First-principles data

| Compound | System | Theory | Remark | Bulk modulus K (VRH) [GPa] | Hill shear modulus, G_H [GPa] |
|---|---|---|---|---|---|
| La- and W-codoped o-ZrO2 (Pca2₁), La at 12.5% and W at 6.25% of the cation sublattice | fully relaxed, single Zr26La4W2O64 SQS | PBEsol | not checked against measurements | 175 | 77 |
| Hf0.75Zr0.25O2:Si (Pca2₁, Si on 3.12% of cation sites) | fully relaxed, single Hf23Zr8SiO64 SQS | HSE06 | not checked against measurements | 191 | 101 |
| Mg- and Nb-codoped o-HfO2 (Pca2₁), Mg at 6.25% and Nb at 12.5% of the cation sublattice | fully relaxed, single Hf26Nb4Mg2O64 SQS | HSE06 | not checked against measurements | 188 | 106 |
| Mg- and Ta-codoped o-HfO2 (Pca2₁), Mg at 3.12% and Ta at 6.25% of the cation sublattice | fully relaxed, single Hf29Ta2MgO64 SQS | PBEsol | not checked against measurements | 214 | 111 |